Simulation summary

| crystal | symmetry | case | theory | remark | γ_surf [J/m²] | experiment |
|---|---|---|---|---|---|---|
| Cd2ZnSeTe2 | Imm2 | (010) surface, 8.8 Å film | GGA-PBEsol | - | 0.30 | - |
| ilmenite (TiFeO₃) | - | (10-11) surface, thickness t = 8.3 Å | GGA-PBEsol | - | 1.14 | - |
| Mn | Fm-3m | (110) surface, 5.0 Å film | WC | doubtful: it includes the strain energy of another functional's geometry | 3.40 | - |
| AlSb | F-43m | (110) surface, 11.0 Å film | DFT-LDA | - | 0.73 | - |
| B₂NAs | C2/m | (010) surface, thickness t = 4.0 Å | GGA-PBEsol | - | 1.45 | - |
| wurtzite GaN | P6₃mc | (10-10) surface, thickness t = 13.8 Å | MACE-MPA-0+D3(BJ) (machine-learned potential) | - | 1.90 | - |
| ordered Mg₀.₆Zn₀.₄O | C2/m | (100) surface, thickness t = 13.1 Å | SevenNet-l3i5 (machine-learned potential) | - | 2.24 | - |
| CoAuSi₂ | Pmn2₁ | (100) surface, thickness t = 7.0 Å | GGA-PBEsol | - | 1.56 | - |
| ZrSiS | P4/nmm | (100) surface, thickness t = 8.9 Å | GGA-PBE | - | 1.62 | - |
| Co₂P | Pnma | (001) surface, thickness t = 13.1 Å | GGA-PBE | doubtful: it includes the strain energy of another functional's geometry | 1.95 | - |
| Ti2VC3 | Immm | (001) surface, 18.0 Å film | PET-OMat-S (machine-learned potential) | - | 3.20 | - |
| WMo2 | P-3m1 | (0001) surface, 13.6 Å film | MACE-MPA-0 (machine-learned potential) | - | 3.30 | - |
| GaAlP2 | R3m | (11-20) surface, 3.9 Å film | PBE+D3(BJ) | doubtful: it includes the strain energy of another functional's geometry | 0.89 | - |
| scheelite-type ZrGeO₄ | - | (001) surface, thickness t = 5.3 Å | GGA-PBE | - | 0.85 | - |
| orthorhombic Cu₂GeSe₃ | Imm2 | (010) surface, thickness t = 17.8 Å | DFT-LDA | doubtful: it includes the strain energy of another functional's geometry | 0.41 | - |
| zinc-blende InP | F-43m | (110) surface, thickness t = 6.2 Å | GGA-PBE | doubtful: it includes the strain energy of another functional's geometry | 0.63 | surface energy = 0.86 J/m² ((110) face, fracture surface energy) |
| KSnAs | P6₃mc | (10-10) surface, thickness t = 3.6 Å | PET-MAD-S 1.6 (machine-learned potential) | - | 0.47 | - |
| 2H-AlP | - | (10-10) surface, thickness t = 13.4 Å | PBEsol+D3 | doubtful: it includes the strain energy of another functional's geometry | 1.04 | - |
| SrNiO₂ | Cmcm | (001) surface, thickness t = 3.7 Å | GGA-PBEsol | - | 1.05 | - |
| TiCoNiSi₆ | I4mm | (100) surface, thickness t = 5.4 Å | SevenNet-0 (machine-learned potential) | - | 1.10 | - |
| TiNbGe₂Si₂ | C2 | (100) surface, thickness t = 8.5 Å | GGA-PBE | doubtful: it includes the strain energy of another functional's geometry | 1.64 | - |
| Ag2Cu3Al5 | C2/m | (010) surface, 4.1 Å film | PBE+D3(BJ) | doubtful: it includes the strain energy of another functional's geometry | 1.50 | - |
| NbW₄ | Fmmm | (010) surface, thickness t = 4.5 Å | GGA-PBEsol | - | 3.27 | - |
| B3 AlAs | - | (110) surface, thickness t = 10.1 Å | PBE+D3(BJ) | - | 0.96 | - |
| Cd₃SSe₂ | Cmc2₁ | (110) surface, thickness t = 8.5 Å | GGA-PBE | - | 0.25 | - |
| B2 ScAg | Pm-3m | (110) surface, thickness t = 9.6 Å | GGA-PBEsol | - | 1.28 | - |
| NiB | Cmcm | (001) surface, 5.9 Å film | GGA-PBEsol | - | 2.82 | - |
| KBiS₂ | P4/mmm | (110) surface, thickness t = 14.8 Å | GGA-PBE | doubtful: it includes the strain energy of another functional's geometry | -0.02 | - |
| TiSe | Pnma | (100) surface, 6.4 Å film | GGA-PBE | doubtful: it includes the strain energy of another functional's geometry | 1.14 | - |
| TiVSi₄ | F222 | (110) surface, thickness t = 4.1 Å | SevenNet-0 (machine-learned potential) | - | 1.55 | - |
| LaScGe | I4/mmm | (100) surface, thickness t = 6.5 Å | r²SCAN | - | 1.25 | - |
| beta-tin Si | - | (001) surface, thickness t = 6.6 Å | BLYP | doubtful: it includes the strain energy of another functional's geometry | 0.49 | Si (Fd-3m): surface energy = 1.23 J/m² ({111} implied) |